Simulation summary

Crystal & Space group & Functional & Total DOS at the Fermi energy calculated with SOC [per eV per atom] \\
\hline
La5RhAu2 & Pbam & r²SCAN & 0.97 \\
Au₅Pd₆Zr & No. 65 & r²SCAN & 0.35 \\